Computed values

Task: estimate the B2GP-PLYP-D3(BJ)//ωB97X-D3(BJ) result for the gas-phase electron-impact dissociative ionization e + H₂S₂ → SH⁺ + SH + 2e (parent molecule: disulfane) (remark: not checked against measurements).
Answer: thermochemical threshold energy at 0 K 12.85 eV

Q: What does PBE0-D3(BJ)//ωB97X-D3(BJ) give for the gas-phase dissociative ionization e⁻ + CoCp(N2) → Co(N2)⁺ + Cp + 2 e⁻ (remark: not checked against measurements)?
A: The thermochemical threshold energy at 0 K is 10.42 eV.

Task: estimate the CCSD(T)//ωB97X-D3(BJ) result for the gas-phase dissociative ionization e⁻ + SiFBrI → SiBrI⁺ + F + 2 e⁻ (remark: not checked against measurements).
Answer: thermochemical threshold energy at 0 K 13.61 eV

Task: estimate the r2SCAN-D4//ωB97X-D3(BJ) result for the gas-phase dissociative electron attachment e⁻ + EtCOMe → CH3CO⁻ + C2H5 (parent molecule: 2-butanone) (remark: not checked against measurements).
Answer: thermochemical threshold energy at 0 K 2.96 eV